According to r2SCAN+rVV10, a surface Zn atom (bonded to 3 O, and to 2 O of the adsorbate; level with the adsorbate-free surface's top heavy atom) beside reacted acetylacetone (enol) (split into C5H7O2 (on Zn) and H (on O)) on bare wurtzite ZnO(10-10) (coverage 0.75 per nm²) (remark: other products may be lower) has a shortest Zn-O bond distance of 1.97 Å, a maximum Zn–O bond length of 2.08 Å and a bond length between surface Zn and adsorbate O of 2.08 Å.